First-principles data

According to PBEsol on HSE06 geometries, the N–vacancy complex (NP–VGa) in zinc-blende GaP (charge -1, spin 1, about C3v symmetry, nucleus: P with 4 Ga at 2.36 to 2.39 Å, 3.93 Å from the atom with the most spin, mean of 6 alike) (remark: the isotropic part lacks core polarization; in a test radical the isotropic part was over 25% off the all-electron value) has a ³¹P isotropic hyperfine interaction a_iso of 13.9 MHz and a ³¹P dipolar HFC A_dip (A∥ = A_iso + 2A_dip) of 8.21 MHz.